DFT results

We ran r2SCAN+rVV10 on a gain peak (mostly the O-H stretch of weakly hydrogen-bonded OH bonded to Si) in the infrared difference spectrum (after less before, reacting groups only, field normal to the surface, 20 cm-1 line width) of the step O-SiMe3* + ZnEt2 → O-ZnEt* + SiMe3Et (earlier: SiMe3(NMe2) binds at O-H and loses NMe2 as HNMe2) on Q³ α-cristobalite SiO2(101) surface (4.9 SiOH nm⁻²) (cell area 1.6 nm²) (remark: such values missed their lab check in r2SCAN+rVV10; the product may have lower forms) and found that its harmonic wavenumber is 3744 cm⁻¹.